Simulation summary

At the r2SCAN+rVV10//rev-vdW-DF2 level, the (112) surface of CuAl2 [I4/mcm] (outer planes as cut: Al/Al2Cu2/Al/Al at depths of 0.0/0.7/1.3/2.1 Å, axes: 6.0 × 6.0 × 4.9 Å) (remark: not checked against measurements) shows a work function of 4.40 eV.
At the TASK level, half-Heusler SnAuMg (remark: not checked against measurements) shows a Fermi surface area summed over both spins of 25.5 Å⁻², a mean Fermi velocity of 11.9 ×10⁵ m/s and a density of states at the Fermi level of 0.314 states/(eV atom).